Calculated properties

formula & space group & lab value & theory & remark & top zone-centre optical mode [cm^-1] \\
\hline
rhombohedral SbI3 & R-3 & highest zone-centre phonon 177 cm⁻¹ (powder, Au mode, dispersed in Nujol, infrared absorption) & PBE+D3(BJ) & without LO-TO splitting & 165 \\